1. bare W(110) surface relative to amorphous SiO₂ with 4.1 OH nm⁻², initial uptake of bis(cyclopentadienyl)dimethylhafnium after the inhibitor acetic acid (100 Pa; a full layer wherever it stays), precursor partial pressure 10 Pa: transition-state theory on optB88-vdW//r2SCAN+rVV10 (no better than guessing on published processes) (remark: r2SCAN+rVV10 missed its lab check on sticking probabilities; first steps on ideal surfaces, not a film's selectivity; one patch of a glass that a learned potential made; the limits are for a further step that takes 1 s or no time; the slab has a lower form; this approach missed its lab check on selectivity; uptake on SiO2 may be too low; uptake on W(110) may be too low) lower bound on log10(r_uptake on W(110) / r_uptake on SiO₂) at 150 °C -75.1, upper limit of log10 of the uptake rate on W(110) over that on SiO₂ at 150 °C -70.0